Computed values

Calculations on the gas-phase reaction Ti(CH3)2Cp2 → TiCp2 + C2H6 with ωB97M(2)//PBE0-D3(BJ) (remark: the same calculation in ωB97M-V missed its lab check on main-group barriers; the products need a change of spin) yield a single-step activation enthalpy at 298 K of 156.4 kJ mol⁻¹.

With ωB97M-V//ωB97X-D3(BJ), we obtain for gaseous CdBr (name: cadmium monobromide) a Cd(5s) character of the hole left by vertical ionisation of 63 %, a Br(4p) character of the hole left by vertical ionisation of 26 %, an ionized-orbital character not attributable to occupied free-atom shells (vertical ionization) of 10 % and a r.m.s. radius of the orbital that loses an electron on vertical ionisation of 2.0 Å.

Calculations on Al vacancy in Cu3Al (Pmmn) (with the a axis shorter than b) with r2SCAN + transition-state theory with r2SCAN vibrations (remark: this method missed its lab check on diffusion in compounds; its lowest form is Cu vacancy plus Cu on Al's site) yield a log10(D_defect,c / cm² s⁻¹) at 300 °C of -37.2.

Calculations on CH₂CHCC(ads) → CHCHCC(ads) + H(ads) on RhAl(110) with mixed Al/Rh termination with r2SCAN+rVV10//rev-vdW-DF2 (remark: the same calculation in rev-vdW-DF2 missed its lab check) yield a forward barrier Ea,fwd, referenced to the adsorbed reactant of 0.45 eV.

Calculations on one Cl atom replacing one O atom in a-InGaZnO₄ cooled at a rate of 270 K ps⁻¹ (first shell of the O site before the defect is introduced: Ga at 1.82 Å, In at 2.14 and 2.32 Å) with HSE (remark: a learned potential made the glass; not checked against measurements; one site in one model; includes a lasting rearrangement of the glass) yield a trap depth Ec − Et (+/−) of -0.47 eV.

Calculations on the reaction Al(OCH3)2* + CH3OH(g) → Al(OCH3)3* + H* (on O) at a top Al atom (originally bonded to 3 O) on bare (0001) face of alpha-phase Al₂O₃ (in-plane supercell area: 1.37 nm2) with ωB97M-V//r2SCAN+rVV10 (remark: not checked against measurements) yield a reaction energy ΔE for taking up the ligand of -2.42 eV.

With rev-vdW-DF2, we obtain for Si2 adsorbed on Al/Ir-terminated IrAl(110) a nearest-neighbour Si_ads–Ir_surf distance of 2.40 Å, a nearest-neighbour Si_ads–Al_surf distance of 2.53 Å and an internal Si-Si bond length of the adsorbate of 2.49 Å.

With r2SCAN+rVV10//rev-vdW-DF2, we obtain for atomic oxygen adsorbed on Al-terminated Al₃Ta(110) (remark: the same calculation in rev-vdW-DF2 missed its lab check) an E_f (vs. H₂O(g), H₂(g)) of -1.59 eV.

With r²SCAN, we obtain for P trapped at a vacancy in Mo (Im-3m) (vacancies in equilibrium, under 1 bar each of PH3 and H2, if no compound forms) (remark: not checked against measurements; beyond the dilute limit, so only a formal value) a common logarithm of the equilibrium P-to-host atom ratio in solid solution at 100 °C of 1.6, a common logarithm of the equilibrium P-to-host atom ratio in solid solution at 400 °C of 1.6 and a common logarithm of the equilibrium P-to-host atom ratio in solid solution at 800 °C of 1.8.

Calculations on the gas-phase dissociation PH2(tBu)⁺ → PH2⁺ + tBu with ωB97M-V//ωB97X-D3(BJ) (remark: not checked against measurements) yield a 0 K dissociation energy of 3.87 eV.

Calculations on an O vacancy near the interface of amorphous SiO2 on amorphous InGaZnO4 (model 2) (2.1 Å into the amorphous InGaZnO4 from interface 2) with TASK (remark: one site in one model; one charge is only metastable; the glass itself may hold the carrier; a lower structure may be missing; the same calculation in HSE06 missed its lab check) yield a Fermi level above the amorphous InGaZnO₄ VBM at which charge states +2 and 0 have equal formation energy of 2.71 eV.

With GGA-PBEsol, we obtain for In3S4 (Fd-3m) (r2SCAN structure) a ρ₀ × λ, isotropic constant electron mean free path of 23.6 ×10⁻¹⁶ Ω m².

Calculations on gaseous BOBr (name: bromooxoboron) with binary-encounter-Bethe (BEB) theory on Hartree-Fock orbitals with an ωB97M-V threshold (remark: not checked against measurements) yield a total electron ionization (EI) cross-section maximum of 6.20 Å² and an energy of the electron-impact ionisation cross-section maximum of 78 eV.

Calculations on a Zn atom (bonded to 4 O; 3.81 Å from the defect) at an O vacancy holding two H (charge +2; as one H on metal and a hydroxyl; the missing O was bonded to 3 In and 1 Zn; nearest metals Zn at 1.9 Å, In at 2.0 Å, In at 2.3 Å, In at 2.9 Å and Zn at 3.7 Å) in amorphous 1:1:2 indium-gallium-zinc oxide with r²SCAN (remark: not checked against measurements; a learned potential made the glass; without the cell's charged background, about 0.2 eV higher per unit of positive charge; with the core hole its sign may differ) yield an initial-state chemical shift of the Zn 1s binding energy from its mean in the defect-free film of 0.41 eV and an initial-state Zn 1s core-level binding energy shift relative to the same atom in the defect-free structure of 0.21 eV.

Calculations on the rhodium–bismuth neutral-atom pair in isolation (pair energy minus the sum of the isolated-atom energies, lowest state found) with scalar-relativistic CCSD(T) (remark: not checked against measurements) yield an interatomic potential at 1 Å of 319.6 eV and an interatomic potential at 1.1 Å of 207.5 eV.

Calculations on a complex of one oxygen vacancy and 2 additional hydrogen atoms near the boundary between an amorphous Al₂O₃ film and bixbyite-phase In₂O₃(001) (in the bixbyite In₂O₃ region, d = 4.7 Å from interface 1) with HSE (remark: one site in one model) yield a M_tot (spin) for charge state +2 of 0.00 μB.

Calculations on the gas-phase ion-pair formation e⁻ + c-C4H2F4 → C4H2F3⁺ (SMILES F[C]1C=CC1(F)F) + F⁻ + e⁻ (parent molecule: 3,3,4,4-tetrafluorocyclobutene) with CCSD(T)//ωB97X-D3(BJ) (remark: not checked against measurements) yield a thermochemical onset at 0 K of 9.50 eV.

With transition-state theory on ωB97M-V//PBE0-D3(BJ), we obtain for the gas-phase reaction As(NHMe)3 → AsH(NHMe)2 + HN=CH2 (remark: not checked against measurements) a decadic logarithm of k∞ in s⁻¹ at a temperature of 200 °C of -12.1, a decadic logarithm of k∞ in s⁻¹ at a temperature of 300 °C of -7.7 and a decadic logarithm of k∞ in s⁻¹ at a temperature of 400 °C of -4.5.

With GGA-PBEsol, we obtain for Au₂Ga₂In (P6₃/mmc) (remark: not checked against measurements) a Fermi surface area (both spin channels included) of 25.6 Å⁻², a Fermi velocity averaged over the Fermi surface of 10.2 ×10⁵ m/s and an electronic density of states at the Fermi energy, N(EF) of 0.360 states/(eV atom).

Calculations on layered hexagonal (held flat) Al0.67Sc0.33N with Mg on 12.5% of the cation sites and compensating vacancies on 4.17% of the N sites (stress-free, one quasi-random Al26Sc16Mg6N46 cell) with HSE06 on r2SCAN+rVV10 geometries (remark: not checked against measurements) yield an energy difference from the wurtzite phase, E − E_wurtzite of 13.1 meV per formula unit.

With r2SCAN+rVV10, we obtain for the reaction O-HfCl3* + H2O → O-HfCl2(OH)* + HCl (co-reactant's ligand exchange; following O-H* + HfCl4 → O-HfCl3* + HCl; the grafted Hf is bonded to two O and one OH of the surface) on a-Ta₂O₅ with 4.7 OH/nm² (1.27 nm² simulation cell) (remark: this method missed its lab check on barriers; a lower path may exist; one patch of a glass that a learned potential made; other bonds change too; the barrier may be largely the molecule's release from another site) a transition-state energy relative to the adsorbed state of 0.84 eV, an apparent barrier referenced to separated reactants of -0.12 eV, a reverse barrier from an intermediate of 0.72 eV and an overall barrier height, largest energy difference between any state and a later, higher one, counting desorption of 1.29 eV.

With r²SCAN, we obtain for an O atom (bonded to 2 In and 2 Zn; 3.65 Å from the defect) at an O vacancy holding one H (charge -1; as H on metal; the missing O was bonded to 1 Ga and 2 Zn; nearest metals In at 1.6 Å, In at 1.8 Å, Zn at 1.9 Å, Zn at 3.5 Å and In at 3.6 Å) in amorphous 5:1:3 indium-gallium-zinc oxide (remark: not checked against measurements; a learned potential made the glass; it may ionize in a larger cell; metals trap two of the electrons, and in HSE06 such forms are almost never as stable as charge +1; without the cell's charged background, about 0.2 eV higher per unit of positive charge; with the core hole its sign may differ) an initial-state chemical shift of the O 1s binding energy from its mean in the defect-free film of -0.26 eV and an initial-state O 1s core-level binding energy shift relative to the same atom in the defect-free structure of -0.07 eV.

With DD-r2SCAN, we obtain for interstitial F in α-quartz SiO2 (P3221) (in its lowest form at each charge) (remark: not checked against measurements) a minimum principal component of the elastic dipole tensor, charge state -1, Fermi level at the valence band maximum (positive for expansion) of -0.6 eV, a median eigenvalue of Pij for q = -1 and EF = Ev (positive = lattice expansion) of 7.0 eV and a most positive principal value of the elastic dipole tensor for charge state -1, Fermi level pinned at the VBM (positive for an expansive defect) of 10.6 eV.

With PBE0-D3(BJ)//ωB97X-D3(BJ), we obtain for the gas-phase dissociation Al(OiPr)3 → Al(OiPr)2 + OiPr (remark: not checked against measurements) a BDE(0 K) of 4.73 eV.

Calculations on the gas-phase reaction Al(CH3CH(CH2)CH3)2(acac) → Al(CH3CH(CH2)CH3)(CH3CHCH2)(acac) + CH3 (acac: acetylacetonate) with a collision-limit estimate on ωB97M-V//PBE0-D3(BJ) with Lindemann falloff (remark: not checked against measurements) yield a common logarithm of an upper bound to k in s⁻¹ at 300 °C, N₂ bath gas at 100 Pa of -11.5.

With rev-vdW-DF2, we obtain for diethylzinc (DEZ) adsorbed on a bare Al(111) slab (molecularly adsorbed at 0.91 per nm²) (remark: the same calculation in r2SCAN+rVV10 missed its lab check; at best metastable, as a reacted form is lower in r2SCAN+rVV10) an adsorption energy E_ads (negative = exothermic) of -0.64 eV.

Calculations on Ge on the Al site adjacent to a vacancy on the N sublattice in wurtzite AlN (P6₃mc) (q = 0) with r²SCAN (remark: the vacancy's electrons may be shared out unevenly) yield an average net Bader charge of 2 aluminum atoms at a distance of 2.3 Å from the defect centre of 1.90 e, a net atomic charge from Bader analysis for one Al atom 2.4 Å from the center of the defect of 1.85 e, an average net Bader charge of 3 nitrogen atoms at a distance of 2.5 Å from the defect centre of -2.18 e, an average net Bader charge of 6 nitrogen atoms at a distance of 3.2 Å from the defect centre of -2.40 e, an average net Bader charge of 2 aluminum atoms at a distance of 3.2 Å from the defect centre of 2.41 e and a net atomic charge from Bader analysis for one Al atom 4.0 Å from the center of the defect of 2.41 e.

Calculations on BBB(ads) → B2(ads) + B(ads) on NiSi(111) with mixed Ni/Si termination with RPBE//rev-vdW-DF2 (remark: the surface itself rearranges; the saddle has no imaginary mode on a rigid slab; the barrier may be too low, as DFT didn't follow the whole path) yield a forward barrier Ea,fwd, referenced to the adsorbed reactant of 0.77 eV.

With B2GP-PLYP-D3(BJ)//ωB97X-D3(BJ), we obtain for the gas-phase electron-impact dissociative ionization LuBr₂ + e⁻ → Br⁺ + LuBr + 2e⁻ (remark: not checked against measurements) a thermochemical onset at 0 K of 15.42 eV.

Calculations on the reaction Hf(NMe2)4 → C8H23HfN4* + H* (by C-H scission; Hf(NMe2)4 = tetrakis(dimethylamido)hafnium) at a full inhibitor layer of chlorotrimethylsilane (bound by SiMe3Cl → SiC3H8Cl* + ½ H2; 1.9 per nm²) on bare Ru(0001) surface (1.57 nm² periodic slab model) with r2SCAN+rVV10 (remark: not checked against measurements; other bonds change too; the inhibitors move aside, over an unknown barrier) yield a reaction energy from the separated reactants to the adsorbed products of -2.50 eV.

With r2SCAN+rVV10, we obtain for the reaction N-H* + MoO2Cl2 → N-MoO2Cl* + HCl at a full inhibitor layer of trichloro(propyl)silane (bound by Si(nPr)Cl3 + H* → SiC3H7Cl2* + HCl; 2.6 per nm²), less one molecule per cell, on amorphous Si3N4 with 4.3 NH2 and 4.3 NH per nm² (1.16 nm² cell) (remark: not checked against measurements; its edge-sharing tetrahedra may be unusually reactive; one patch of a glass that a learned potential made; the slab has a lower form) an overall energy change of reaction from isolated reactants to isolated products of 0.17 eV.

With scalar-relativistic ωB97M-V, we obtain for the rhodium–gold neutral-atom pair in isolation (pair energy minus the sum of the isolated-atom energies, lowest state found) (remark: not checked against measurements) an interatomic potential at 1.5 Å of 28.38 eV, an interatomic potential at 1.6 Å of 17.65 eV, an interatomic potential at 1.8 Å of 5.804 eV, an interatomic potential at 2 Å of 0.726 eV, an interatomic potential at 2.2 Å of -1.369 eV and an interatomic potential at 2.4 Å of -2.122 eV.